DFT results

a free-standing (111) film of 5 cation layers cut from polar orthorhombic (Pca21) HfO2, polar axis c, with 1 HF taken up on each face per 45 Å² cell by r2SCAN+rVV10 (remark: not checked against measurements) -> layer-averaged cation Bader charge (cation layer 1, numbered from the positive face of the polarisation) 2.66 e, layer-averaged cation Bader charge (cation layer 2, numbered from the positive face of the polarisation) 2.67 e, layer-averaged cation Bader charge (cation layer 3, numbered from the positive face of the polarisation) 2.66 e, layer-averaged cation Bader charge (cation layer 4, numbered from the positive face of the polarisation) 2.67 e, layer-averaged cation Bader charge (cation layer 5, numbered from the positive face of the polarisation) 2.66 e
freestanding (100)-oriented nonpolar Pbcn ZrO2 thin film with a thickness of 6 cation layers, indexed on a 5.0 × 5.6 × 5.2 Å cell, bare by r2SCAN+rVV10 (remark: not checked against measurements; the Pbcn crystal isn't quite a minimum; it may have no barrier to the lower form; only metastable) -> average net cation charge from Bader analysis in cation layer 1, counted from the termination with the higher vacuum level 2.60 e, average net cation charge from Bader analysis in cation layer 2, counted from the termination with the higher vacuum level 2.65 e, average net cation charge from Bader analysis in cation layer 3, counted from the termination with the higher vacuum level 2.68 e, average net cation charge from Bader analysis in cation layer 4, counted from the termination with the higher vacuum level 2.68 e, average net cation charge from Bader analysis in cation layer 5, counted from the termination with the higher vacuum level 2.66 e, average net cation charge from Bader analysis in cation layer 6, counted from the termination with the higher vacuum level 2.57 e
polar o-phase (Pca21) Hf0.5Zr0.5O2 (110) film with 8 layers of metal ions and vacuum on both sides, polar axis c, Hf and Zr in alternate planes, bare by r2SCAN+rVV10 (remark: not checked against measurements) -> avg. cation Bader charge, cation layer no. 1 from surface, avg. of both faces 2.59 e, avg. cation Bader charge, cation layer no. 2 from surface, avg. of both faces 2.66 e, avg. cation Bader charge, cation layer no. 3 from surface, avg. of both faces 2.67 e, avg. cation Bader charge, cation layer no. 4 from surface, avg. of both faces 2.67 e